| crystal | symmetry | theory | remark | E_f [eV/atom] |
|---|---|---|---|---|
| TiWS3Se | #156 | r²SCAN-L | doubtful: it includes the strain energy of another functional's geometry | -1.02 |
| LaFeCuAl5 | #44 | BLYP | doubtful: it includes the strain energy of another functional's geometry | -0.43 |
| Ni5Sn | #65 | r2SCAN meta-GGA | doubtful: it includes the strain energy of another functional's geometry | -0.02 |
| BaHfP2 | #166 | r2SCAN meta-GGA | - | -1.32 |
| MnLa2C2 | I4/mmm | AM05 | doubtful: it includes the strain energy of another functional's geometry | 0.11 |
| TlGaSSe | #186 | MACE-MPA-0+D3(BJ) (machine-learned potential) | - | -0.37 |
| Sr6SbP5 | #157 | HSE06 hybrid DFT | - | -1.11 |
| Hf4CO | #25 | HSE06 hybrid DFT | doubtful: it includes the strain energy of another functional's geometry | -1.23 |
| TiNb3S4Se4 | #156 | rVV10 | - | -1.02 |
| HfTiZr2Se8 | C2 | r²SCAN+D3(BJ) | - | -1.50 |
| IrCu2Te6 | #162 | SevenNet-0 (machine-learned potential) | - | -0.15 |
| zircon-type LuAsO4 | - | HSE06 hybrid DFT | - | -2.50 |